| Crystal | Theory | Minimum adatom–S distance at the TS of the lowest-barrier hop [Å] | zTS − z_top(clean) for the lowest-barrier hop [Å] | Bader charge at the transition state of the lowest-barrier hop [e] | Magnitude of the adatom's Hirshfeld spin moment at the transition state of the lowest-barrier hop [μ_B] |
|---|---|---|---|---|---|
| a single S adatom on monolayer 1T-ZrS2 | r2SCAN+rVV10 | 2.31 | 0.97 | -0.28 | 0.00 |